DFT results

optPBE-vdW predicts that a neutral copper interstitial (Cu$_{\mathrm{i}}$) in Pb$_7$S$_5$SeTe (Cm, monoclinic) (42-atom cell, from the pure elements) (remark: doubtful: it includes the strain energy of another functional's geometry) has a defect formation enthalpy ΔH$_f$ of 1.25 eV.
N12 predicts that a neutral vacancy on the scandium sublattice (V$_{\mathrm{Sc}}$) in YScCu (I4mm, tetragonal) (27-atom cell, from the pure elements) (remark: doubtful: it includes the strain energy of another functional's geometry) has a defect formation enthalpy ΔH$_f$ of 1.72 eV.
r²SCAN predicts that a neutral vacancy on the indium sublattice (V$_{\mathrm{In}}$) (site 2 of 6) in In$_6$AlPSb$_6$ (P1, triclinic) (28-atom cell, from the pure elements) (remark: doubtful) has a defect formation enthalpy ΔH$_f$ of 3.13 eV.
r²SCAN predicts that a neutral H vacancy in K3H2F (I4/mmm) (30-atom cell, from the pure elements) has a defect formation enthalpy ΔH$_f$ of 1.20 eV.
LDA predicts that neutral antisite silver on the tellurium sublattice (Ag$_{\mathrm{Te}}$) (next to 5 Ag and 1 Bi) in Ag$_3$BiTe$_4$ (C2/m, monoclinic) (24-atom cell, from the pure elements) (remark: doubtful: it includes the strain energy of another functional's geometry) has a defect formation enthalpy ΔH$_f$ of 1.54 eV.
r²SCAN predicts that a neutral vacancy on the gold sublattice (V$_{\mathrm{Au}}$) in FeRh$_4$AuGa$_2$ (P4/mmm, tetragonal) (32-atom cell, from the pure elements) (remark: doubtful: it relaxed to a cell whose proportions differ from the given one's by over 8%) has a defect formation enthalpy ΔH$_f$ of 0.62 eV.
r2SCAN+rVV10 predicts that a neutral Cl interstitial in Cs2ThCl6 (P-3m1) (27-atom cell, from the pure elements) (remark: doubtful: it includes the strain energy of another functional's geometry) has a defect formation enthalpy ΔH$_f$ of 1.06 eV.
PET-OMAD-S (machine-learned potential) predicts that a neutral Cu interstitial in Ge8SSe7 (Cm) (32-atom cell, from the pure elements) (remark: doubtful: it includes the strain energy of another functional's geometry) has a defect formation enthalpy ΔH$_f$ of 0.75 eV.
r²SCAN gives neutral antisite palladium on the zinc sublattice (Pd$_{\mathrm{Zn}}$) in ordered Mg$_{0.5}$Zn$_{0.5}$Pd (I4/mmm, tetragonal) (32-atom cell, from the pure elements) a defect formation enthalpy ΔH$_f$ of 0.52 eV.
SevenNet-l3i5 (machine-learned potential) predicts that a neutral Co vacancy (next to 6 Al, 6 Co and 2 Ge) in Co4Al3Ge (Pmmm) (32-atom cell, from the pure elements) has a defect formation enthalpy ΔH$_f$ of 0.71 eV.
PET-OMat-S (machine-learned potential) gives a neutral Cd vacancy (site 2 of 2) in CdBiSb (P1) (36-atom cell, from the pure elements) (remark: doubtful: it relaxed to a cell whose proportions differ from the given one's by over 8%) a defect formation enthalpy ΔH$_f$ of 0.45 eV.
HSE predicts that a neutral vacancy on the phosphorus sublattice (V$_{\mathrm{P}}$) in K$_4$PtP$_2$ (R-3m, rhombohedral) (28-atom cell, from the pure elements) (remark: doubtful: it includes the strain energy of another functional's geometry) has a defect formation enthalpy ΔH$_f$ of 1.56 eV.
GGA-PBEsol gives a neutral Ti vacancy (site 1 of 2) in Ti2Ir3Rh3 (P-6m2) (24-atom cell, from the pure elements) a defect formation enthalpy ΔH$_f$ of 4.74 eV.
r²SCAN predicts that neutral antisite copper on the silicon sublattice (Cu$_{\mathrm{Si}}$) (next to 4 Cu and 4 Zr) in ZrNbCu$_2$Si$_4$ (P4mm, tetragonal) (32-atom cell, from the pure elements) has a defect formation enthalpy ΔH$_f$ of 1.88 eV.
GGA-PBEsol predicts that a neutral vacancy on the silicon sublattice (V$_{\mathrm{Si}}$) in YbPd$_2$Si$_2$ (I4/mmm, tetragonal) (25-atom cell, from the pure elements) has a defect formation enthalpy ΔH$_f$ of 2.18 eV.
OFR2 predicts that a neutral vacancy on the silicon sublattice (V$_{\mathrm{Si}}$) (site 4 of 11) in Ge$_4$Si$_{11}$C (Cm, monoclinic) (32-atom cell, from the pure elements) (remark: doubtful: it includes the strain energy of another functional's geometry) has a defect formation enthalpy ΔH$_f$ of 2.77 eV.
N12 gives a neutral vacancy on the scandium sublattice (V$_{\mathrm{Sc}}$) in ScPt$_4$Al$_3$ (R-3m, rhombohedral) (32-atom cell, from the pure elements) (remark: doubtful: it includes the strain energy of another functional's geometry) a defect formation enthalpy ΔH$_f$ of 3.83 eV.
r²SCAN gives a neutral native magnesium interstitial (Mg$_{\mathrm{i}}$) in Mg$_3$Y$_3$Au$_2$Al (P-62m, hexagonal) (27-atom cell, from the pure elements) a defect formation enthalpy ΔH$_f$ of 2.30 eV.
GGA-PBEsol gives a neutral vacancy on the tellurium sublattice (V$_{\mathrm{Te}}$) (site 4 of 4) in Zr$_3$SnTe$_8$ (P6$_3$mc, hexagonal) (24-atom cell, from the pure elements) a defect formation enthalpy ΔH$_f$ of 1.56 eV.
r²SCAN predicts that a neutral vacancy on the tin sublattice (V$_{\mathrm{Sn}}$) in Mn$_2$AgSnSe$_4$ (I-42m, tetragonal) (32-atom cell, from the pure elements) (remark: doubtful: it includes the strain energy of another functional's geometry) has a defect formation enthalpy ΔH$_f$ of -0.50 eV.
r²SCAN predicts that a neutral native arsenic interstitial (As$_{\mathrm{i}}$) in In$_5$GaAs$_5$Sb (Cm, monoclinic) (36-atom cell, from the pure elements) (remark: doubtful) has a defect formation enthalpy ΔH$_f$ of 2.40 eV.
optPBE-vdW gives neutral antisite ruthenium on the titanium sublattice (Ru$_{\mathrm{Ti}}$) (site 3 of 3) in Ti$_3$Ta$_2$NbRu$_6$ (I4mm, tetragonal) (24-atom cell, from the pure elements) (remark: doubtful: it includes the strain energy of another functional's geometry) a defect formation enthalpy ΔH$_f$ of 1.49 eV.
r2SCAN+rVV10 gives a neutral vacancy on the hydrogen sublattice (V$_{\mathrm{H}}$) in trihydrogen hexacyanocobaltate (P-31m, trigonal) (32-atom cell, from the pure elements) a defect formation enthalpy ΔH$_f$ of 3.75 eV.
r2SCAN+rVV10+SOC predicts that a neutral vacancy on the germanium sublattice (V$_{\mathrm{Ge}}$) in Sc$_4$GeS$_2$ (P2$_1$/m, monoclinic) (28-atom cell, from the pure elements) (remark: doubtful: it includes the strain energy of another functional's geometry) has a defect formation enthalpy ΔH$_f$ of 3.09 eV.